DFT results

Al3 As5 In5 Sb3 (R3m) by PET-OMAD-S (machine-learned potential) -> bulk modulus K 51 GPa
Ni8 W1 (I4/mmm) by PET-OMat-S (machine-learned potential) -> bulk modulus K 214 GPa
Ga7 Ti1 (Fm-3m), lattice fixed to that of TiAl<sub>7</sub> by PBEsol -> bulk modulus K 92 GPa
Ir2 Mn1 Ni1 Ta2 Zn2 (P-4m2) by PET-OMat-S (machine-learned potential) -> bulk modulus K 216 GPa
C1 K1 N5 O2 (Cc) by SevenNet-0 (machine-learned potential) -> bulk modulus K 10 GPa
Ca3 Ga1 Zn2 (P-3m1) by MACE-MPA-0 (machine-learned potential) -> bulk modulus K 31 GPa
Pd1 Se1 Te1 (Pmn2<sub>1</sub>) by PBEsol -> bulk modulus K 93 GPa
Mn3 Ni4 Pd1 (Pmm2) by PET-OMat-S (machine-learned potential) (remark: not the ground state) -> bulk modulus K 147 GPa